Computed values

Compound  System  Theory  Remark  Outward kinetic energy left to the Si(NH) once it has escaped (estimated after a recoil of 20.45 eV) [eV]  Outward kinetic energy left to the SiH once it has escaped (estimated after a recoil of 23.57 eV) [eV]
β-Si$_{3}$N$_{4}$(0001) functionalized with 6.0 Si–H bonds per nm² and 6.0 NH per nm²  recoil ejection of SiH from the surface, SiH with 3 Si-N bonds to the surface given a translational kick straight out along the normal, its Si starting 1.16 Å under the highest atom, in a 1.50 nm² cell at 0 K  r2SCAN molecular dynamics  not checked against measurements  0.73  5.22